{"compound": "bare W(110)", "system": "surface W atom (bonded to 10 W, and to Mo of the adsorbate; level with the adsorbate-free surface's top heavy atom; one of 2 alike) beside reacted MoCl5 (split into Cl2Mo (on W) and 3 × Cl (on W)), coverage 0.88 per nm²", "method": "r2SCAN on r2SCAN+rVV10 geometries", "remark": "other products may be lower", "ground-state Bader charge of W [e]": 0.06, "q_Bader(W) with the core hole (hole charge included) [e]": -0.57}